CsKPdSi₂ in P-6m2 was studied in r2SCAN, where its G_H equals 8.51 GPa, its Hill Young's modulus E_H equals 22.36 GPa and its ν (Hill average) equals 0.313. AuZn3 in Pmm2 was studied in PET-OMAD-S (machine-learned potential), where its G_H equals 29.37 GPa, its Hill Young's modulus E_H equals 80.93 GPa, its ν (Hill average) equals 0.378, its longitudinal wave speed c_L in a polycrystal equals 3.658 km/s, its polycrystalline shear wave velocity equals 1.620 km/s and its Debye temperature from elastic constants equals 222.8 K. CdHgSSe in Cm was studied in Stillinger-Weber (force field), where its G_H equals 28.21 GPa, its Hill Young's modulus E_H equals 72.79 GPa, its ν (Hill average) equals 0.290, its longitudinal wave speed c_L in a polycrystal equals 3.784 km/s, its polycrystalline shear wave velocity equals 2.058 km/s and its Debye temperature from elastic constants equals 229.4 K. Within PET-MAD-S 1.6 (machine-learned potential), HfMg₂Sb₄Zr in P2/m is found to have a G_H of 24.58 GPa, a Hill Young's modulus E_H of 65.25 GPa, a ν (Hill average) of 0.327, a longitudinal wave speed c_L in a polycrystal of 3.850 km/s, a polycrystalline shear wave velocity of 1.952 km/s and a Debye temperature from elastic constants of 220.1 K. Br₆CaRbSb in P-31m was studied in PET-OMat-S (machine-learned potential), where its G_H equals 4.48 GPa, its Hill Young's modulus E_H equals 11.95 GPa, its highest Γ-point phonon frequency of the simulation cell equals 237.3 cm-1, its ΔE relative to the P312 configuration equals 66.65 meV/atom, its ν (Hill average) equals 0.332 and its longitudinal wave speed c_L in a polycrystal equals 2.300 km/s. Within SevenNet-0 (machine-learned potential), Mg₆O₈Ti in Fm-3m is found to have a G_H of 73.36 GPa, a Hill Young's modulus E_H of 184.8 GPa, an elastic stiffness constant C11 of 201.7 GPa, an elastic stiffness constant C12 of 91.30 GPa, an elastic stiffness constant C44 of 88.75 GPa and a ν (Hill average) of 0.260. Within PBEsol, F₆GaLiRb₂ in Fm-3m (at the lattice parameters of K₂LiGaF₆) is found to have a G_H of 32.11 GPa, a Hill Young's modulus E_H of 83.68 GPa, an elastic stiffness constant C11 of 95.27 GPa, an elastic stiffness constant C12 of 58.48 GPa and an elastic stiffness constant C44 of 46.63 GPa. Within BLYP, vacancy-ordered double perovskite rubidium hexachlorostannate is found to have a G_H of 4.07 GPa, a Hill Young's modulus E_H of 10.54 GPa, an elastic stiffness constant C11 of 12.87 GPa, an elastic stiffness constant C12 of 6.36 GPa and an elastic stiffness constant C44 of 4.73 GPa. Within PET-OMAD-S (machine-learned potential), Cd₅S₆SeZn₂ in R3m is found to have a G_H of 19.40 GPa, a Hill Young's modulus E_H of 52.66 GPa, an elastic stiffness constant C11 of 91.04 GPa, an elastic stiffness constant C12 of 47.08 GPa, an elastic stiffness constant C13 of 43.10 GPa and an elastic stiffness constant C33 of 106.3 GPa. AlBCu₂Se₄ in I-4 was studied in PET-OMAD-S+D3(BJ) (machine-learned potential), where its G_H equals 34.69 GPa, its Hill Young's modulus E_H equals 92.13 GPa, its elastic stiffness constant C11 equals 118.8 GPa, its elastic stiffness constant C12 equals 73.89 GPa, its elastic stiffness constant C13 equals 74.54 GPa and its elastic stiffness constant C33 equals 118.9 GPa. As₂Co₂FeMn in Pmc2₁ was studied in MACE-MPA-0 (machine-learned potential), where its G_H equals 53.73 GPa, its Hill Young's modulus E_H equals 143.0 GPa, its ν (Hill average) equals 0.331, its longitudinal wave speed c_L in a polycrystal equals 5.125 km/s, its polycrystalline shear wave velocity equals 2.577 km/s and its Debye temperature from elastic constants equals 366.4 K. Cl₈SrY₂ in P4/mmm was studied in PBEsol, where its G_H equals 17.42 GPa, its Hill Young's modulus E_H equals 45.50 GPa, its elastic stiffness constant C11 equals 104.2 GPa, its elastic stiffness constant C12 equals 19.85 GPa and its elastic stiffness constant C13 equals 14.77 GPa. FeLaO₆Ru₂ in R3 was studied in PET-OMat-S (machine-learned potential), where its G_H equals 43.94 GPa, its Hill Young's modulus E_H equals 121.3 GPa, its elastic stiffness constant C11 equals 262.8 GPa, its elastic stiffness constant C12 equals 169.3 GPa, its elastic stiffness constant C13 equals 136.9 GPa and its elastic stiffness constant C33 equals 173.9 GPa. Within PBEsol, CrMnRh4Al2 in P4/mmm is found to have a G_H of 96.96 GPa, a Hill Young's modulus E_H of 253.0 GPa, an elastic stiffness constant C11 of 368.1 GPa, an elastic stiffness constant C12 of 102.3 GPa, an elastic stiffness constant C13 of 178.0 GPa and an elastic stiffness constant C33 of 292.3 GPa. Within Stillinger-Weber (force field), Hg2Cd5S4Se3 in R3m is found to have a G_H of 31.71 GPa, a Hill Young's modulus E_H of 80.63 GPa, an elastic stiffness constant C11 of 103.3 GPa, an elastic stiffness constant C12 of 37.93 GPa, an elastic stiffness constant C13 of 34.49 GPa and an elastic stiffness constant C33 of 108.3 GPa. Ba₃N₃W in Cmcm was studied in MACE-MPA-0 (machine-learned potential), where its G_H equals 21.46 GPa, its Hill Young's modulus E_H equals 55.50 GPa, its ν (Hill average) equals 0.293, its longitudinal wave speed c_L in a polycrystal equals 3.348 km/s, its polycrystalline shear wave velocity equals 1.811 km/s and its Debye temperature from elastic constants equals 211.2 K.